DFT results

When BiSbTe3 [R3m] (+0.75% uniaxial strain along [1-100]) is calculated with PET-OMat-S+D3(BJ) (machine-learned potential), the volume per atom is 33.0 Å3/atom.
We ran PBEsol on LiNiO2 [C2/m] (+4.5% biaxial strain in the (100) plane) (remark: doubtful) and found that its DOS near E$_F$ (about ±0.2 eV) is 0.589 states/eV per atom and its strain energy is 20.46 meV per atom.
When Au6CdZrSe6 [R3] is calculated with PBE, the Θ$_D$ (elastic) is 114.8 K.
We ran PBEsol on an ultrathin sheet of ordered W$_{0.5}$Mo$_{0.5}$S$_2$ and found that its CBM depth below vacuum is 5.66 eV.
We ran PBEsol on AgCs2F6Ga [Fm-3m, #225] and found that its VRH shear modulus G is 14.01 GPa, its Young's modulus (Voigt–Reuss–Hill average) is 38.52 GPa, its stiffness matrix element C11 is 65.25 GPa, its stiffness matrix element C12 is 44.64 GPa and its stiffness matrix element C44 is 17.20 GPa.
When La$_2$Ag$_4$ZnPb [R$\bar{3}$m] is calculated with LDA, the DOS near E$_F$ (about ±0.2 eV) is 0.411 states/eV per atom.
When CdHgZnS$_3$ [P3m1] ((0001) biaxial strain, ε = -1.2%) is calculated with Stillinger-Weber (force field) (remark: without LO-TO splitting), the highest Γ-point phonon frequency is 450 cm-1.
When zirconium(III) chloride (ZrCl$_3$) [P6$_3$/mcm] ((0001) biaxial strain, ε = +1.6%) is calculated with r2SCAN+D3(BJ), the calculated E$_{gap}$ is 0.00 eV.
We ran PET-OMAD-S (machine-learned potential) on In$_3$As$_2$Sb [Imm2] and found that its bulk modulus is 48 GPa.
We ran AM05 on HfZrGe$_2$O$_8$ [C2/m] and found that its hole effective mass m$_h$* harmonically averaged over directions is 1.742 m_e.
We ran PBEsol on BaHfO9Si3 [P-6c2, #188] and found that its E$_{form}$ is -3.16 eV per atom.
We ran PBE on MnFeNi$_6$ [P4/mmm] ((001) biaxial strain, ε = +1.2%) and found that its cell length a is 5.087 Å, its length of lattice vector c is 3.514 Å, its mass density is 8.453 g/cc, its mean NN distance is 2.507 Å, its shortest Ni–neighbor distance in the first coordination shell is 2.499 Å and its longest Ni–X distance (X = first-shell neighbor) is 2.575 Å.